Computed values

Crystal & Space group & Case & Theory & Remark & Result \\
\hline
orthorhombic Ag2Se3Sn (010) surface & Fdd2 & 12.8 Å thick film & HSE06 hybrid DFT & - & E_vac − E_VBM 5.82 eV \\
monoclinic K2Li2O4Pb & C2/m & - & r2SCAN meta-GGA & - & calculated band-gap energy 2.12 eV \\
trigonal CHfInNb & P-3m1 & neutral V_C center (next to 6 Nb), vs. pure elements, 32 atoms/cell & rev-vdW-DF2 & doubtful: it includes the strain energy of another functional's geometry & E_form 3.20 eV \\
cubic Cu5Mg & F-43m & neutral V_Cu center (6-fold site), simulation box of 48 atoms & SOGGA & - & N(E) within ~0.4 eV of E_F 0.359 states/eV per atom \\
tetragonal GdSn2Zn & P4/nmm & - & MACE-MPA-0 (machine-learned potential) & - & elastic stiffness c44 33.45 GPa; Hill-averaged Poisson ratio 0.272; longitudinal wave velocity of the polycrystalline aggregate 3.757 km/s; aggregate shear-wave velocity V_S 2.104 km/s; elastic-constant Debye temperature T_D 242.2 K \\
tetragonal C4Nb4Ti & I4/m & - & r2SCAN meta-GGA & - & V/N 12.3 Å3/atom \\
tetragonal ordered In0.75Ga0.25N & I-42m & - & r2SCAN meta-GGA & - & elastic stiffness c44 98.38 GPa; Hill-averaged Poisson ratio 0.309; estimated Vickers hardness (empirical correlation) 9.935 GPa; longitudinal wave velocity of the polycrystalline aggregate 5.950 km/s; aggregate shear-wave velocity V_S 3.125 km/s; elastic-constant Debye temperature T_D 426.8 K \\
tetragonal Ca2Ga3InRh4 & P-4m2 & neutral Rh_Ga center (5-fold site), simulation box of 30 atoms & optB88-vdW & - & N(E) within ~0.4 eV of E_F 0.527 states/eV per atom \\
cubic NiTa3 & Pm-3n & neutral V_Ni center, simulation box of 32 atoms & DFT (PBEsol) & - & N(E) within ~0.4 eV of E_F 1.001 states/eV per atom \\
rhombohedral AgBa6N & R-3 & neutral V_Ba center, simulation box of 32 atoms & HSE06 hybrid DFT & - & N(E) within ~0.4 eV of E_F 0.880 states/eV per atom \\
VFe2Pt9 & P4/mmm & neutral V-on-Fe antisite, 48-atom cell & r2SCAN meta-GGA & - & average outward relaxation of the first-neighbor shell around the defect -0.006 Å; maximum host-atom displacement 0.013 Å \\
hexagonal AlAs2Hf6 & P-62m & - & PET-OMat-S (machine-learned potential) & - & G_H 62.23 GPa; Young's modulus (Voigt–Reuss–Hill average) 160.7 GPa; elastic stiffness c11 214.1 GPa; elastic stiffness c12 96.78 GPa; elastic stiffness c13 92.67 GPa; elastic stiffness c33 169.2 GPa \\